Simulation summary

With PBE0, we obtain for InScTe3 (space group #156) a theoretical VBM–CBM gap of 1.5 eV. With rVV10, we obtain for ZrWSTe3 (space group #156) a mean density of states in a window of roughly ±0.2 eV centred on EF of 0.482 states/eV per atom. Calculations on B-Ta2O5 (space group C2/c) (+6.75% shear strain between [001] and [010]) with DFT (PBEsol) (remark: doubtful) yield a hole effective mass (harmonic mean over directions) of 4.282 m_0. Calculations on TeF4 (space group #19) with GLLB-SC yield an electron effective mass of 1.49 m_0. Calculations on Mn2CuLiO4 (space group #2) (ε_biax = -3.6% in the (001) plane) with DFT (PBE) (remark: doubtful: the cells may differ in a second way, such as a distortion that only some of them made, so their differences needn't come from the stated change) yield an atomic volume of 11 Å3/atom. With DFT-LDA, we obtain for a 2D form of ordered WS1.5Se0.5 a theoretical minimum direct band gap of 1.823 eV. Calculations on GaB2N2As (space group #156) with DFT-LDA yield an atomic volume of 10 Å3/atom. Calculations on TiTaCo6 (space group P4/mmm) with DFT (PBEsol) yield a mean density of states in a window of roughly ±0.2 eV centred on EF of 1.061 states/eV per atom.